1. methylated amorphous SiO2 with 2.8 Si-CH3/nm² and 1.4 OH/nm² (model of SiOCH), butyl(dimethylamino)dimethylsilane adsorbed, 1.45 nm² cell: optB88-vdW//r2SCAN+rVV10 (remark: not checked against measurements; one patch of a glass that a learned potential made; the slab may have a lower form) energy change on adsorption of the intact molecule (negative if bound) -1.32 eV